Ni9Ga2As [P4/mmm] by DFT-r2SCAN → net spin moment 0.00 μ_B/atom
CrRh2Ir [Amm2] by DFT-r2SCAN → net spin moment 0.00 μ_B/atom
MgMnTaO6 [P42nm] by r2SCAN+U → net spin moment 0.22 μ_B/atom
Sc4CuC2Sb [P-6m2] by DFT-r2SCAN → net spin moment 0.10 μ_B/atom
BaAuGe [P63/mmc] by DFT-r2SCAN → net spin moment 0.05 μ_B/atom
LiAg3Mn2O6 [C2/m] by r2SCAN+U → net spin moment 0.00 μ_B/atom
Y5In3Al [P63/mcm] by DFT-r2SCAN → net spin moment 0.09 μ_B/atom
MgZnRhO4 [Imma] by DFT-r2SCAN → net spin moment 0.00 μ_B/atom